DFT results

compound & case & theory & remark & result \\
\hline
TiCl4 adsorption complex on OH-covered amorphous Al2O3, with 7.2 OH groups/nm² & coverage 0.90 per nm², intact & rev-vdW-DF2//r²SCAN+rVV10 & not checked against measurements; one small patch, and a learned potential made the glass; the surface is metastable, as it has a lower form & adsorption energy (negative if bound) -1.27 eV \\
SiCl* + H* -> HCl* + Si* step on the Rh(111) slab & - & harmonic transition-state theory on r²SCAN+rVV10//rev-vdW-DF2 & the same calculation in rev-vdW-DF2 missed its lab check on barriers; only an estimate, as no saddle converged; the slab's lower magnetic state isn't used & 200 °C forward rate constant per site at unit coverages, log10(k/s⁻¹) -5.7; 300 °C forward rate constant per site at unit coverages, log10(k/s⁻¹) -2.2; 400 °C forward rate constant per site at unit coverages, log10(k/s⁻¹) 0.2; log10 of the reverse reaction rate per site in s⁻¹ at unit coverages and 300 °C 11.4 \\